Simulation summary

Ba$_{2}$AgGa$_{7}$ in P-4m2 / DFT-r2SCAN / real relative permittivity (n² − k²) at 633 nm -0.55 / imaginary part of the dielectric constant at a wavelength of 633 nm 26
Dy2ReC2 in Pnma / DFT-r2SCAN / real relative permittivity (n² − k²) at 633 nm 5.5 / imaginary part of the dielectric constant at a wavelength of 633 nm 14
Hf$_{5}$BN$_{4}$ in I4/m / DFT-r2SCAN / real relative permittivity (n² − k²) at 633 nm -5.4 / imaginary part of the dielectric constant at a wavelength of 633 nm 4.3
Mg$_{2}$GaAs in Cm / DFT-r2SCAN / real relative permittivity (n² − k²) at 633 nm 11 / imaginary part of the dielectric constant at a wavelength of 633 nm 15
Zr$_{3}$NiP$_{2}$ in Pnma / DFT-r2SCAN / real relative permittivity (n² − k²) at 633 nm 4.1 / imaginary part of the dielectric constant at a wavelength of 633 nm 19
WCr in Pm-3m / DFT-r2SCAN / real relative permittivity (n² − k²) at 633 nm 6.3 / imaginary part of the dielectric constant at a wavelength of 633 nm 29
Eu$_{3}$In$_{2}$P$_{4}$ in Pnnm / r2SCAN+rVV10 / real relative permittivity (n² − k²) at 633 nm 10 / imaginary part of the dielectric constant at a wavelength of 633 nm 4.0
SrHf$_{2}$Pt$_{2}$ in I4/mmm / DFT-r2SCAN / real relative permittivity (n² − k²) at 633 nm -0.35 / imaginary part of the dielectric constant at a wavelength of 633 nm 10
Pd$_{3}$Sn$_{2}$Ge in P2$_{1}$/m / DFT-r2SCAN / real relative permittivity (n² − k²) at 633 nm -8.9 / imaginary part of the dielectric constant at a wavelength of 633 nm 26
Mg$_{2}$Ir$_{2}$In in P4/mbm / DFT-r2SCAN / real relative permittivity (n² − k²) at 633 nm 10 / imaginary part of the dielectric constant at a wavelength of 633 nm 26
Re3Ge7 in Cmcm / DFT-r2SCAN / real relative permittivity (n² − k²) at 633 nm 22 / imaginary part of the dielectric constant at a wavelength of 633 nm 16
Mg$_{6}$NiPt$_{5}$ in Cmmm / DFT-r2SCAN / real relative permittivity (n² − k²) at 633 nm -9.8 / imaginary part of the dielectric constant at a wavelength of 633 nm 17
RhIr$_{2}$Pt in P4mm / DFT-r2SCAN / real relative permittivity (n² − k²) at 633 nm -29 / imaginary part of the dielectric constant at a wavelength of 633 nm 33
Zr$_{2}$TeSe in P4mm / DFT-r2SCAN / real relative permittivity (n² − k²) at 633 nm 4.7 / imaginary part of the dielectric constant at a wavelength of 633 nm 17
Mg2AgAu in P4/mmm / DFT-r2SCAN / real relative permittivity (n² − k²) at 633 nm -23 / imaginary part of the dielectric constant at a wavelength of 633 nm 21
La$_{2}$RhTe in P2$_{1}$/m / r2SCAN+rVV10 / real relative permittivity (n² − k²) at 633 nm 8.2 / imaginary part of the dielectric constant at a wavelength of 633 nm 11
YSc$_{2}$Ag in P4mm / DFT-r2SCAN / real relative permittivity (n² − k²) at 633 nm -3.3 / imaginary part of the dielectric constant at a wavelength of 633 nm 14
Mg$_{5}$Pd$_{6}$In in Immm / DFT-r2SCAN / real relative permittivity (n² − k²) at 633 nm -9.0 / imaginary part of the dielectric constant at a wavelength of 633 nm 6.5
BiP$_{5}$ in P2$_{1}$/m / DFT-r2SCAN / real relative permittivity (n² − k²) at 633 nm 19 / imaginary part of the dielectric constant at a wavelength of 633 nm 21
Nb$_{2}$FeB$_{2}$ in Immm / DFT-r2SCAN / real relative permittivity (n² − k²) at 633 nm 3.6 / imaginary part of the dielectric constant at a wavelength of 633 nm 21
ScCuZn$_{4}$ in Pmma / DFT-r2SCAN / real relative permittivity (n² − k²) at 633 nm -3.8 / imaginary part of the dielectric constant at a wavelength of 633 nm 22
Ca$_{3}$Pt$_{8}$Au in R3m / DFT-r2SCAN / real relative permittivity (n² − k²) at 633 nm -6.2 / imaginary part of the dielectric constant at a wavelength of 633 nm 19
Nd2MgCu2 in P4/mbm / DFT-r2SCAN / real relative permittivity (n² − k²) at 633 nm -5.9 / imaginary part of the dielectric constant at a wavelength of 633 nm 14
Ba$_{2}$ZnGe$_{2}$ in C2/m / DFT-r2SCAN / real relative permittivity (n² − k²) at 633 nm 13 / imaginary part of the dielectric constant at a wavelength of 633 nm 22
ScNiGaN in P4/nmm / DFT-r2SCAN / real relative permittivity (n² − k²) at 633 nm 5.4 / imaginary part of the dielectric constant at a wavelength of 633 nm 16
Ti5TaOs4 in P4/mmm / DFT-r2SCAN / real relative permittivity (n² − k²) at 633 nm 23 / imaginary part of the dielectric constant at a wavelength of 633 nm 25
HfZrAu$_{6}$ in Pmm2 / DFT-r2SCAN / real relative permittivity (n² − k²) at 633 nm 1.4 / imaginary part of the dielectric constant at a wavelength of 633 nm 17
Y$_{2}$MgSn in P4/mmm / DFT-r2SCAN / real relative permittivity (n² − k²) at 633 nm 2.6 / imaginary part of the dielectric constant at a wavelength of 633 nm 16
YPt2CuSi2 in P-3m1 / DFT-r2SCAN / real relative permittivity (n² − k²) at 633 nm -3.9 / imaginary part of the dielectric constant at a wavelength of 633 nm 11
MgMnB4 in Cmmm / DFT-r2SCAN / real relative permittivity (n² − k²) at 633 nm 13 / imaginary part of the dielectric constant at a wavelength of 633 nm 18
C15 ErPt$_{2}$ / DFT-r2SCAN / real relative permittivity (n² − k²) at 633 nm 17 / imaginary part of the dielectric constant at a wavelength of 633 nm 20
Zr$_{2}$Pd$_{3}$Al in P6$_{3}$/mmc / DFT-r2SCAN / real relative permittivity (n² − k²) at 633 nm -3.7 / imaginary part of the dielectric constant at a wavelength of 633 nm 20